the dissociation of gaseous ZrF₂(NH₂) into ZrF₂ and NH₂ was studied in B2GP-PLYP-D3(BJ)//ωB97X-D3(BJ) (remark: not checked against measurements; a ground state's spin is unsure), where its bond dissociation energy at 0 K equals 4.63 eV.
Within ωB97M-V//ωB97X-D3(BJ), the vapor-phase elimination of atomic Cl from GeCl(NH₂)₃ to give Ge(NH₂)₃ (remark: not checked against measurements) is found to have a bond dissociation energy at 0 K of 4.27 eV.
the gas-phase dissociation LaCl2(NHMe) → LaCl2 + NHMe was studied in r2SCAN-D4//ωB97X-D3(BJ) (remark: not checked against measurements), where its bond dissociation energy at 0 K equals 3.69 eV.
Within PBE0-D3(BJ)//ωB97X-D3(BJ), the dissociation of gaseous RhH(PF₃) into RhH and PF₃ (remark: not checked against measurements) is found to have a bond dissociation energy at 0 K of 2.03 eV.
Within ωB97M-V//ωB97X-D3(BJ), the vapor-phase elimination of atomic F from ZnFBr to give ZnBr (remark: not checked against measurements) is found to have a bond dissociation energy at 0 K of 5.13 eV.
Within PBE0-D3(BJ)//ωB97X-D3(BJ), the gas-phase dissociation AlH3(OMe2) → AlH2(OMe2) + H (remark: not checked against measurements) is found to have a bond dissociation energy at 0 K of 3.52 eV.
Within r2SCAN-D4//ωB97X-D3(BJ), the gas-phase dissociation Rh(allyl)(CO)3 → Rh(CO)3 + allyl (remark: not checked against measurements) is found to have a bond dissociation energy at 0 K of 2.20 eV.
Within B2GP-PLYP-D3(BJ)//ωB97X-D3(BJ), the gas-phase dissociation Mo(EtCp)(CO)2 → Mo(CO)2 + EtCp (remark: not checked against measurements; a ground state's spin is unsure) is found to have a bond dissociation energy at 0 K of 4.66 eV.
the gas-phase dissociation Ru(EtCp)(dmpd) → Ru(EtCp) + dmpd (dmpd: 2,4-dimethylpentadienyl) was studied in PBE0-D3(BJ)//ωB97X-D3(BJ) (remark: not checked against measurements), where its bond dissociation energy at 0 K equals 5.10 eV.
Within ωB97M-V//ωB97X-D3(BJ), the gas-phase dissociation Hf(OMe)2 → Hf(OMe) + OCH3 (remark: not checked against measurements) is found to have a bond dissociation energy at 0 K of 5.12 eV.
Within PBE0-D3(BJ)//ωB97X-D3(BJ), the gas-phase dissociation GeCl3(OAc) → GeCl3 + OAc (remark: not checked against measurements) is found to have a bond dissociation energy at 0 K of 3.50 eV.
Within r2SCAN-D4//ωB97X-D3(BJ), the dissociation of gaseous B(CF₃)Cl₂ into BCl₂ and CF₃ (remark: not checked against measurements) is found to have a bond dissociation energy at 0 K of 3.93 eV.
the gas-phase dissociation SiPhF3 → SiPhF2 + F was studied in r2SCAN-D4//ωB97X-D3(BJ) (remark: not checked against measurements), where its bond dissociation energy at 0 K equals 6.83 eV.
the gas-phase dissociation GeCl3 → GeCl2 + Cl was studied in ωB97M-V//ωB97X-D3(BJ) (remark: not checked against measurements), where its bond dissociation energy at 0 K equals 1.89 eV.
the vapor-phase elimination of atomic H from BH₃(PH₃) to give BH₂(PH₃) was studied in CCSD(T)//ωB97X-D3(BJ) (remark: not checked against measurements), where its bond dissociation energy at 0 K equals 3.91 eV.
Within r2SCAN-D4//ωB97X-D3(BJ), the dissociation of gaseous TaF₅(C₂H₄) into TaF₅ and C₂H₄ (remark: not checked against measurements) is found to have a bond dissociation energy at 0 K of 0.43 eV.